Computed values

orthorhombic Cs2Li2HfS4 in C222 | GGA-PBEsol | directionally averaged hole effective mass (harmonic mean): 1.262 m_0
trigonal ordered Cs0.5K0.5Te0.5Se0.5 in P3m1, [11-20] axis strained uniaxially by -1.2% | WC | directionally averaged hole effective mass (harmonic mean): 1.804 m_0
monoclinic C10H8BrN3O2 in P21/m, (001) in-plane biaxial strain of +2%, no out-of-plane cell relaxation | rVV10 (remark: doubtful: the k-points may have missed a band edge, or a crossing of bands) | directionally averaged hole effective mass (harmonic mean): 5.298 m_0
CsNa2NbSe4 in I-42m | AK13 | directionally averaged hole effective mass (harmonic mean): 1.947 m_0
ZnAl2O4 spinel in Fd-3m, +3.6% biaxial strain in the (111) plane, other dimensions held | GLLB-SC | directionally averaged hole effective mass (harmonic mean): 0.966 m_0
GeH3BCl5NSi in P21/m | r2SCAN+D3(BJ) | directionally averaged hole effective mass (harmonic mean): 2.581 m_0
C10H8Br2Cl2N2Pt in P-1 | rev-vdW-DF2 (remark: doubtful) | directionally averaged hole effective mass (harmonic mean): 2.951 m_0
BaPb2Sc4O9 in R-3m | GGA-PBEsol | directionally averaged hole effective mass (harmonic mean): 1.623 m_0
orthorhombic Ca3Ti2O7 in Imm2 | GGA-PBEsol | directionally averaged hole effective mass (harmonic mean): 1.394 m_0
trigonal Cd5HgS3Se3 in P3m1 | PBEsol+D3(BJ) (remark: doubtful: the gap is so narrow that the bands may be inverted) | directionally averaged hole effective mass (harmonic mean): 0.132 m_0
tetragonal LiLuO2 in I41/amd, (110) in-plane biaxial strain of +1.5%, no out-of-plane cell relaxation | AM05 | directionally averaged hole effective mass (harmonic mean): 0.967 m_0 | energy difference ΔE with respect to the unstrained lattice: 4.664 meV/atom | mean in-plane stress σ∥ (positive = tensile): 3.664 GPa
KNbO3 in P4mm | GGA-PBEsol (remark: doubtful) | directionally averaged hole effective mass (harmonic mean): 1.469 m_0
tetragonal K2BaSiSe4 in I-42m | rSCAN | directionally averaged hole effective mass (harmonic mean): 1.069 m_0
monoclinic ordered YGa0.5Al0.5N2 in C2/m | TASK | directionally averaged hole effective mass (harmonic mean): 0.600 m_0
hexagonal Mg2Lu2O5 in P63/mmc | SCAN | directionally averaged hole effective mass (harmonic mean): 1.616 m_0 | optical transition energy (median): 9.616 eV
monoclinic C4H7I2NSe2 in Cc | r²SCAN (remark: doubtful) | directionally averaged hole effective mass (harmonic mean): 4.861 m_0
tetragonal Rb5RhSeO2 in P4/mmm | GGA-PBEsol (remark: doubtful) | directionally averaged hole effective mass (harmonic mean): 3.254 m_0
rhombohedral C3H12AlN in R3m, at p = 3 GPa | HISS (remark: doubtful) | directionally averaged hole effective mass (harmonic mean): 2.758 m_0
cubic Cd6TiO8 in Fm-3m | MGGAC | directionally averaged hole effective mass (harmonic mean): 0.910 m_0
C5H8F4N2O in C2/c | r2SCAN+rVV10 | directionally averaged hole effective mass (harmonic mean): 7.566 m_0
LiHg2GaTe4 in I-42m | GGA-PBEsol | directionally averaged hole effective mass (harmonic mean): 0.135 m_0
trigonal TiPd2O6 in P-31m | mBEEF (remark: doubtful) | directionally averaged hole effective mass (harmonic mean): 1.260 m_0
cubic LiYNiSn in F-43m | r²SCAN | directionally averaged hole effective mass (harmonic mean): 0.282 m_0
wolframite-type ScTaO4 in P2/c, [010] axis strained uniaxially by -1.2% | SCAN | directionally averaged hole effective mass (harmonic mean): 2.877 m_0